α-alumina, interstitial nitrogen atom, net spin 2 μB at charge +1 and 1 μB at charge 0 / DFT-r2SCAN (remark: the same atoms are lower as another defect; such values missed their lab check) / emission FWHM at 0 K for electron capture in charge state +1 0.56 eV
an O vacancy near the interface of Hf0.5Zr0.5O2/SiO2 on Si(001), 1.0 Å into the amorphous SiO2 from interface 4, the lower (001) face of Si against SiO2, at a site bonded to 2 Si / TASK (remark: one site in one model; one charge is only metastable; the same calculation in HSE06 missed its lab check) / energy of the +1/0 charge transition level above the valence-band maximum of silicon -1.67 eV